Computed values

Task: estimate the DFT (PBEsol) result for a Sn-on-Nb substitution (4-fold site) in Nb3Si2 in P4/mbm (1 in 18).
Answer: near-Fermi-level density of states (DOS, window half-width ≈ 0.4 eV) 0.535 states/eV per atom

Q: What does DFT (r2SCAN) give for an Al-on-Ga substitution (site 1 of 3) in La2Pd3InGa4 in C222 (1 in 12)?
A: The near-Fermi-level density of states (DOS, window half-width ≈ 0.4 eV) is 0.541 states/eV per atom.

Q: What does hybrid DFT (HSE06) give for a neutral missing Sc atom (next to 1 Ni, 6 Sc and 7 Zn) in Sc6NiZn5 in Cmmm (36-atom cell)?
A: The near-Fermi-level density of states (DOS, window half-width ≈ 0.4 eV) is 0.526 states/eV per atom.

Task: estimate the TPSS result for a Te-on-P substitution in MgNiP in P6_3/mmc (1 in 8).
Answer: near-Fermi-level density of states (DOS, window half-width ≈ 0.4 eV) 0.448 states/eV per atom

Q: What does hybrid DFT (HSE06) give for neutral antisite Ca on the La sublattice in CaLa2CoBi in P4/mmm (30-atom cell)?
A: The near-Fermi-level density of states (DOS, window half-width ≈ 0.4 eV) is 0.476 states/eV per atom.

Task: estimate the hybrid DFT (HSE06) result for Pd2Co3NiSn8 in P1.
Answer: near-Fermi-level density of states (DOS, window half-width ≈ 0.4 eV) 0.365 states/eV per atom and mixing energy relative to PdNi2Sn4 and PdCo2Sn4 in the C2/m structure -3.017 meV atom⁻¹

Task: estimate the MN12-SX result for Ca2Pd3Ag in R-3m.
Answer: near-Fermi-level density of states (DOS, window half-width ≈ 0.4 eV) 0.297 states/eV per atom

Q: What does HLE17 give for neutral antisite Nb on the Zr sublattice in ZrNbMoIr in F-43m (32-atom cell)?
A: The near-Fermi-level density of states (DOS, window half-width ≈ 0.4 eV) is 0.728 states/eV per atom.

Q: What does optPBE-vdW give for neutral O at an interstitial site in Co9B2Ge4 in I-42m (30-atom cell)?
A: The near-Fermi-level density of states (DOS, window half-width ≈ 0.4 eV) is 0.918 states/eV per atom, the spin polarization near the Fermi level is -13.05 %, the total spin magnetic moment of the cell is 4.773 μ_B and the max. atomic spin moment m_s is 0.578 μ_B.

Q: What does DFT (PBEsol) give for a Si-on-As substitution in Zr3CAs in Cmcm (1 in 6)?
A: The near-Fermi-level density of states (DOS, window half-width ≈ 0.4 eV) is 0.476 states/eV per atom.

Q: What does DFT (PBEsol) give for neutral antisite C on the Si sublattice in V10Si6C in P-31m (34-atom cell)?
A: The near-Fermi-level density of states (DOS, window half-width ≈ 0.4 eV) is 0.681 states/eV per atom.

Q: What does DFT (r2SCAN) give for PbAlO3 in Pm-3m?
A: The near-Fermi-level density of states (DOS, window half-width ≈ 0.4 eV) is 0.546 states/eV per atom, the G_H is 66.19 GPa, the Young's modulus (Voigt–Reuss–Hill average) is 174.4 GPa, the single-crystal elastic constant C11 is 210.1 GPa, the single-crystal elastic constant C12 is 134.2 GPa and the single-crystal elastic constant C44 is 96.12 GPa.